Calculated properties

Compound, Case, Functional, Remark, Shortest F-Si distance from the solute [Å], net atomic charge of the F solute (Bader) [e], Voronoi volume of the F solute [Å³]
interstitial F at the coincidence interface of tetragonal MoSi2(110) with O-terminated α-quartz SiO2(0001), "energetically preferred site, 1.59 nm² of interface per solute atom, 9:7 surface cells matched at 19°, mismatch strain of 4.4% and 4% taken up by SiO2", r2SCAN meta-GGA, "an idealized interface, with no sites tried inside the SiO2; the partner has distorted", 1.64, -0.91, 16.4